Formula & System & Functional & Remark & Fermi-referenced Ti 2p3/2 XPS binding energy calibrated to a single measured peak [eV] \\
\hline
bare C54-TiSi2(001) & surface Ti atom (bonded to H and 8 Si, and to C of the adsorbate; level with the adsorbate-free surface's top heavy atom) beside reacted Ta(NMe2)5 (split into C8H24N4Ta (on Si and Ti) and C2H6N (on Ti)), coverage 0.64 per nm² & RPBE ΔSCF on r²SCAN+rVV10 geometries & its lab check passed, but had no case like this; the thin slab distorts; the surface is metastable, as it has a lower form; its calibration, in a metal, may not carry over; other products may be lower & 453.77 \\
bare TiN(100) & surface Ti atom (bonded to 5 N, and to Cl of the adsorbate; 0.1 Å below the adsorbate-free surface's top heavy atom; one of 3 alike) beside intact adsorbed BCl3, coverage 0.86 per nm² & PBEsol ΔSCF on r²SCAN+rVV10 geometries & its lab check passed, but had no case like this; its calibration, in a metal, may not carry over & 454.79 \\